{"compound": "3C-SiC", "space_group": "F-43m", "system": "Mn on Si's site", "method": "DFT-r2SCAN", "nearest-neighbor Mn-C distance (charge state +1) [Å]": 1.91, "Mn dopant offset from the lattice site at q = +1 [Å]": 0.01, "nearest-neighbor Mn-C distance (charge state 0) [Å]": 1.95, "Mn dopant offset from the lattice site at q = 0 [Å]": 0.01, "nearest-neighbor Mn-C distance (charge state -1) [Å]": 2.00, "Mn dopant offset from the lattice site at q = -1 [Å]": 0.00}